- MoI* on O-precovered Mo(110), 6.2 O nm⁻², supercell area of 1.12 nm²: RPBE//rev-vdW-DF2 (remark: the same calculation in rev-vdW-DF2 missed its lab check on clean surfaces) formation energy, ΔE_form, using solid Mo, HI gas and H2 gas as references 0.40 eV
- 2×1-reconstructed Ge(001), otherwise H-terminated, reaction SiH2Cl2(g) → SiH2Cl* + Cl* (dissociative adsorption; SiH2Cl goes to the Ge atom and Cl to the Sn atom) at the two atoms of one dimer (bare Ge and bare Sn), 2.56 nm² supercell: transition-state theory on rev-vdW-DF2//r²SCAN+rVV10 (remark: r2SCAN+rVV10 missed its lab check on barriers; a barrierless path may exist) log10(rate/s⁻¹) per free site from the gas at 1 Torr, 300 °C -2.0, log10(rate/s⁻¹) per free site from the gas at 1 Torr, 400 °C -1.5, log10(rate/s⁻¹) per free site from the gas at 1 Torr, 500 °C -1.1, log10 of the rate constant in s⁻¹ from the adsorbed state at 300 °C 6.1, log10 of the rate constant in s⁻¹ from the adsorbed state at 400 °C 7.0, log10 of the rate constant in s⁻¹ from the adsorbed state at 500 °C 7.6
- amorphous indium gallium zinc oxide with an atomic ratio of In:Ga:Zn = 3:1:1, O atom (bonded to 1 In, 1 Ga and 2 Zn; 3.28 Å from the defect) at an O vacancy (charge 0; the missing O was bonded to 3 In; nearest metals In at 1.7 Å, In at 2.0 Å, In at 2.6 Å, Zn at 3.3 Å and In at 3.6 Å): LAK on r²SCAN geometries (remark: such values missed their lab check; a learned potential made the glass) ¹⁷O quadrupole coupling constant (C_Q) -2.87 MHz
- transition state of the gas-phase protolysis Rh(C2H4)2(acac) + HCl → Rh(C2H4)2Cl + Hacac, singlet path; Hacac: acetylacetone (enol), acac: acetylacetonate: ωB97X-D3(BJ) distance between the H and O atoms of the bond being made 1.22 angstrom, BO_Mayer(H–O) of the forming bond 0.38
- am-In2O3, In atom (bonded to 6 O at 2.03 to 2.36 Å), defect-free quenched configuration #2: r²SCAN with semicore states (remark: such values missed their lab check, which had only other elements; a learned potential made the glass) ¹¹⁵In NQCC (C_Q) 189 MHz
- bilayer of PtSSe (S-Pt-Se from the bottom) on H-MoTe2 in AbA CaB stacking, stacking listed bottom to top, anions in uppercase, layers strained to a common in-plane lattice constant: HSE06-D3(BJ) on r²SCAN+rVV10 geometries (remark: not checked against measurements) potential step ΔV (upper minus lower vacuum) 584.3 mV
- α-quartz O2Si (P3_221, No. 154), F at an interstitial site neighboring a Sn-on-Si substitution, charge -1, atom: Sn with 4 O at 1.95 to 1.99 Å and 1 F at 1.99 Å, part of the defect: HSE06 ΔSCF on r²SCAN geometries (remark: such values missed their lab check, which had only other elements) ΔE_B(Sn 3d) relative to Sn_Si (q = 0) -1.69 eV
- AlF2 + HF abstraction channel of the gas-phase H + AlF3 reaction: ωB97M-V//ωB97X-D3(BJ) Δ_rH(298 K) 85.9 kJ/mol, ΔG_r at 1 bar and 100 °C 68.4 kJ/mol, ΔG_r at 1 bar and 200 °C 64.1 kJ/mol, ΔG_r at 1 bar and 300 °C 59.9 kJ/mol, ΔG_r at 1 bar and 400 °C 56.0 kJ/mol
- wurtzite-structure (B4) CoO(0001) with 5.7 bridging OH per nm², standing in for the native oxide of cobalt, reaction OH* + aniline → NHPh* + H2O, in-plane cell area 1.40 nm², pressure of the gas 10 Pa: transition-state theory on HSE06-D3(BJ)//r²SCAN+rVV10 (remark: r2SCAN+rVV10 missed its lab check on sticking probabilities; includes a rearrangement of the surface) log10 of the net turnover frequency in s⁻¹ at 150 °C, neglecting competing reactions -1.0, log10 of the net turnover frequency in s⁻¹ at 250 °C, neglecting competing reactions 1.9, log10 of the net turnover frequency in s⁻¹ at 350 °C, neglecting competing reactions 2.2, log10 of the net turnover frequency in s⁻¹ at 450 °C, neglecting competing reactions 2.3
- polar orthorhombic Hf0.5Zr0.5O2 (space group 29) with cation-site Sr at 3.12% and compensating O vacancies on 1.56% of the O sublattice, biaxially strained (0%) (001) film, one Zr16Hf15SrO63 special quasi-random supercell, monodomain state, direction 1 the long axis and direction 3 the polar axis, with P measured from fluorite: DFT-LDA (remark: not checked against measurements) piezoelectric stress coefficient e33 -1.60 C/m², piezoelectric stress coefficient e31 -1.04 C/m², piezoelectric stress coefficient e32 -1.61 C/m², piezoelectric stress coefficient e15 -0.15 C/m², piezoelectric stress coefficient e24 0.67 C/m²
- third intermediate in the aqueous cleavage of the Si-O bond of Si(OH)F2-OSiH3 (a cluster model of SiO2) by F⁻, 3 further explicit waters, etchant at 1 mol/L, associative path; at this point: adduct: B3LYP-D4/C-PCM Si–O distance to the leaving group 2.022 angstrom
- gaseous In(C5Me5)Me2, name: dimethyl(pentamethylcyclopentadienyl)indium: ωB97M-V//ωB97X-D3(BJ) energy change on structural relaxation of the cation after vertical ionization -0.54 eV
- reactant adduct of the vapor-phase abstraction step Zn(C2H5)2 + OH → Zn(C2H4)(C2H5) + H2O, 2S+1 = 2: ωB97X-D3(BJ) C–H distance (bond broken in the reaction) 1.10 angstrom, Mayer bond index of the C-H bond that the reaction cleaves 0.96, O–H separation for the bond created by the reaction 2.78 angstrom, bond order (Mayer) of the O–H bond formed on going from reactants to products 0.00
- gas-phase reaction Ir(MeCp)(cod) → IrH(cod) + cyclo[C(CH2)CHCHCHCH], cod: 1,5-cyclooctadiene: transition-state theory on ωB97M(2)//PBE0-D3(BJ) with Lindemann falloff (remark: the same calculation in ωB97M-V missed its lab check on main-group rates; the saddle lies below the separated products) log10 of the first-order rate constant in s⁻¹ at 300 °C under 100 Pa of N2 -16.9
- amorphous In-Ga-Zn oxide (In:Ga:Zn = 4:2:3), In atom (bonded to 5 O at 2.08 to 2.19 Å), defect-free, quenched sample 1: r2SCAN meta-GGA (remark: such values missed their lab check, which had only other elements; a learned potential made the glass) ¹¹⁵In NQCC (C_Q) 270 MHz, EFG tensor asymmetry 0.56
- InGaZnO4 in a low-density amorphous state at 4.75 g/cm³, O atom (bonded to 2 In, 1 Ga and 1 Zn; 2.77 Å from the defect) at an O vacancy (charge +2; the missing O was bonded to 1 In, 1 Ga and 2 Zn; nearest metals Zn at 2.0 Å, Ga at 2.1 Å, Zn at 2.1 Å, In at 2.9 Å and Zn at 3.1 Å): LAK on r²SCAN geometries (remark: such values missed their lab check; a learned potential made the glass) ¹⁷O quadrupole coupling constant (C_Q) 2.34 MHz
- a-Si3N4 surface bearing 4.3 NH2 groups and 4.3 NH groups per nm², reaction [C5H7O2]* + Hf(NMe2)4 → NMe2* + [C5H7O2]Hf(NMe2)3 (Hf(NMe2)4 = tetrakis(dimethylamido)hafnium) at a full inhibitor layer of acetylacetone (enol) (bound by Hacac + NH2* → C5H7O2* + NH3; 3.4 per nm²), in-plane cell area 1.16 nm², pressure of the gas 10 Pa: transition-state theory on HSE06-D3(BJ)//r²SCAN+rVV10 (remark: not checked against measurements; from a constrained structure, not a true saddle; its edge-sharing tetrahedra may be unusually reactive; one patch of a glass that a learned potential made; other bonds change too; the final products' energy is unknown; the slab has a lower form; with estimated vibrations) log10 of the net turnover frequency in s⁻¹ at 150 °C, neglecting competing reactions -66.7, log10 of the net turnover frequency in s⁻¹ at 250 °C, neglecting competing reactions -55.2, log10 of the net turnover frequency in s⁻¹ at 350 °C, neglecting competing reactions -47.4
- SiMe3F adsorbed on hydroxylated monoclinic HfO2(-111), with 2.3 terminal OH and 2.3 bridging OH per nm², coverage 0.76 per nm², reacted: split into SiC3H9 (on O) and F (on Hf), 1 Si-F bond opened: rev-vdW-DF2//r²SCAN+rVV10 (remark: not checked against measurements; other products may be lower) E_ads for reactive adsorption from the gas phase (negative if exothermic) -1.23 eV
- tungstenite (S2W) (P6_3/mmc, No. 194), Sc-on-W substitution: r²SCAN+rVV10 number of unpaired electrons (q = 0) 1, number of unpaired electrons (q = -1) 0.0, number of unpaired electrons (q = -2) 1, number of unpaired electrons (q = -3) 0.0, local magnetic moment on the Sc atom in charge state 0, within its PAW sphere 0.07 μ_B, local magnetic moment on the Sc atom in charge state -2, within its PAW sphere 0.07 μ_B
- amorphous indium gallium zinc oxide with an atomic ratio of In:Ga:Zn = 3:1:2, In atom (bonded to 6 O; 3.81 Å from the defect) at an O vacancy holding one H (charge +1; as H on metal; the missing O was bonded to 2 In, 1 Ga and 1 Zn; nearest metals In at 2.0 Å, In at 2.2 Å, Ga at 2.3 Å, Zn at 2.9 Å and Ga at 3.3 Å): LAK on r²SCAN geometries (remark: such values missed their lab check, which had only other elements; a learned potential made the glass) ¹¹⁵In NQCC (C_Q) 391 MHz
- structurally amorphous WC, liquid-quenched: GGA-PBEsol (remark: some light atoms bonded to each other; a learned potential made the glass) electronic density of states at the Fermi energy 0.38 states/(eV atom), energy above the P-6m2 crystal 0.650 eV/atom
- epsilon-NTi2 (P4_2/mnm, No. 136): PBEsol + Boltzmann transport (remark: the same calculation in r2SCAN missed its lab check) phonon-limited electrical resistivity along a at 673 K 84.0 micro-ohm cm, electrical resistivity due to phonon scattering at 673 K, current along c 32.3 micro-ohm cm, direction-averaged phonon-limited resistivity at 673 K 54.8 micro-ohm cm
- SiCl4 adsorbed on silicon (100)-(2×1) terminated with one H per dimer atom, adsorbed without dissociation, 0.85/nm²: RPBE-D3//r²SCAN+rVV10 (remark: not checked against measurements) adsorption energy (negative if bound) -0.29 eV
- bare CoSi2(111), ending in a Si-Co-Si trilayer, C atom (bonded to 2 H, O and C; one of 4 alike) of intact adsorbed Si(OEt)4, coverage 0.91 per nm²: RPBE ΔSCF on r²SCAN+rVV10 geometries (remark: not checked against measurements) core-level C 1s binding-energy shift (relative to C bonded to 2 H, O and C in gaseous Si(OEt)4, after adding the adsorbate-free surface's work function) -0.48 eV